DFT results

1. C_i in bcc Mo at the asymmetric Σ75 GB (3 4̄ 0)/(2 1̄1 10), 52.2°, ML-potential energy ranking 3 of 140 (1 = lowest energy), solute loading 0.67 atoms per nm²: r2SCAN meta-GGA (remark: not checked against measurements) segregation energy from its most stable site in bulk Mo (negative if bound) -2.19 eV